According to r2SCAN, K4Ta2Sb2O11N [Amm2, No. 38] (dopants close together) (remark: doubtful: it includes the strain energy of another functional's geometry) has a defect pairing energy (negative when pairing is favourable) of -0.663 eV.
At the PBE level, Ti6Si6C11As [Cm, No. 8] (dopants on mutually distant sites) (remark: doubtful: it includes the strain energy of another functional's geometry) shows a defect pairing energy (negative when pairing is favourable) of -1.138 eV.
According to SCAN, MgAl7P8 [Fmm2, No. 42] (dopants close together) (remark: doubtful: it includes the strain energy of another functional's geometry) has a defect pairing energy (negative when pairing is favourable) of 0.033 eV.
According to PBE, Ge4CoSi11 [Cm, No. 8] (dopants close together) (remark: doubtful: it includes the strain energy of another functional's geometry) has a defect pairing energy (negative when pairing is favourable) of -0.318 eV.
At the PET-OMat-S (machine-learned potential) level, Ti2Pt6Si7Ge [P1, No. 1] (dopants close together) shows a defect pairing energy (negative when pairing is favourable) of -0.053 eV.
According to r2SCAN, Y4Sc2In2SN7 [I4mm, No. 107] (middle pair) (remark: doubtful) has a defect pairing energy (negative when pairing is favourable) of 0.983 eV.
According to MACE-MPA-0 (machine-learned potential), MoWHO5 [Cm, No. 8] (dopants close together) has a defect pairing energy (negative when pairing is favourable) of 0.056 eV.
At the SevenNet-0+D3(BJ) (machine-learned potential) level, Cd2YZn5O8 [P1, No. 1] (dopants on mutually distant sites) shows a defect pairing energy (negative when pairing is favourable) of 0.901 eV.
At the LDA level, Ga6Al12P3Si2As13 [P31m, No. 157] (middle pair) shows a defect pairing energy (negative when pairing is favourable) of -0.138 eV.
At the PBE level, Ge3Si3SeN7 [P1, No. 1] (middle pair) (remark: doubtful: it includes the strain energy of another functional's geometry) shows a defect pairing energy (negative when pairing is favourable) of -2.888 eV.
At the r2SCAN+SOC level, Th4Al7Zn [Cmm2, No. 35] (dopants close together) (remark: doubtful: it includes the strain energy of another functional's geometry) shows a defect pairing energy (negative when pairing is favourable) of 0.007 eV.
According to SCAN, HfNb8N9 [Imm2, No. 44] (dopants close together) (remark: doubtful: it includes the strain energy of another functional's geometry) has a defect pairing energy (negative when pairing is favourable) of 0.069 eV.
At the LDA level, Bi7Sb [R-3m, No. 166] (dopants on mutually distant sites) (remark: doubtful: it includes the strain energy of another functional's geometry) shows a defect pairing energy (negative when pairing is favourable) of -0.006 eV.
At the optB88-vdW level, Ta2Pt2S5ClSe2 [Cm, No. 8] (dopants close together) (remark: doubtful: the reference from which the result counts may be unsound) shows a defect pairing energy (negative when pairing is favourable) of -1.059 eV.
At the r2SCAN level, Si6ON7 [Pm, No. 6] (dopants on mutually distant sites) (remark: doubtful: it includes the strain energy of another functional's geometry) shows a defect pairing energy (negative when pairing is favourable) of -1.756 eV.
According to PW91, GaGe8Si3 [P1, No. 1] (dopants on mutually distant sites) (remark: doubtful: it includes the strain energy of another functional's geometry) has a defect pairing energy (negative when pairing is favourable) of -0.042 eV.
According to PBEsol, Si7Sb [R3m] (close pair) (remark: doubtful) has a defect pairing energy (negative when pairing is favourable) of 0.245 eV.
At the rSCAN level, Al5GeH18 [Cm, No. 8] (middle pair) (remark: doubtful: it includes the strain energy of another functional's geometry) shows a defect pairing energy (negative when pairing is favourable) of -0.643 eV.
According to LDA, In8O11N [P1, No. 1] (middle pair) (remark: doubtful: the cells may differ in a second way, such as a distortion that only some of them made, so their differences needn't come from the stated change) has a defect pairing energy (negative when pairing is favourable) of 0.104 eV.
At the PBEsol level, Zr4Nb2CN5 [P2/m, No. 10] (dopants close together) (remark: doubtful) shows a defect pairing energy (negative when pairing is favourable) of 0.114 eV.
According to r2SCAN, Sr3In6PbAs5 [P-62m, No. 189] (middle pair) (remark: doubtful) has a defect pairing energy (negative when pairing is favourable) of -0.184 eV.
At the MACE-MPA-0 (machine-learned potential) level, B9GeAl2Sb12 [P3m1, No. 156] (middle pair) shows a defect pairing energy (negative when pairing is favourable) of -0.246 eV.
According to PET-MAD-S 1.6 (machine-learned potential), Si9C8N [Cm, No. 8] (dopants close together) has a defect pairing energy (negative when pairing is favourable) of 0.816 eV.
According to LDA, Ga3Al9O16N2 [P1, No. 1] (dopants close together) (remark: doubtful: it includes the strain energy of another functional's geometry) has a defect pairing energy (negative when pairing is favourable) of 0.319 eV.
At the PBEsol level, Mg7Ge7C2N12 [P-1, No. 2] (middle pair) shows a defect pairing energy (negative when pairing is favourable) of -0.362 eV.
At the r2SCAN level, Na4Li2MnBrCl7 [P42/mmc, No. 131] (middle pair) (remark: doubtful: it includes the strain energy of another functional's geometry) shows a defect pairing energy (negative when pairing is favourable) of -0.012 eV.
At the LDA level, GeSn3PO7 [Pmm2, No. 25] (middle pair) (remark: doubtful: it includes the strain energy of another functional's geometry) shows a defect pairing energy (negative when pairing is favourable) of -1.406 eV.
At the PET-OMat-S (machine-learned potential) level, Ru7Au [C2/c] (middle pair) shows a defect pairing energy (negative when pairing is favourable) of -0.187 eV.
According to PET-MAD-S 1.6 (machine-learned potential), Re18SeN5 [R3, No. 146] (dopants on mutually distant sites) has a defect pairing energy (negative when pairing is favourable) of -0.046 eV.
At the PW91 level, In3Al5GaN9 [P31m] (middle pair) (remark: doubtful: it includes the strain energy of another functional's geometry) shows a defect pairing energy (negative when pairing is favourable) of -0.001 eV.
At the r2SCAN level, Y2Sc4In2CN7 [I-42m, No. 121] (middle pair) (remark: doubtful) shows a defect pairing energy (negative when pairing is favourable) of -0.122 eV.
At the PBE level, Al6InGeP6As2 [P1, No. 1] (middle pair) shows a defect pairing energy (negative when pairing is favourable) of -0.013 eV.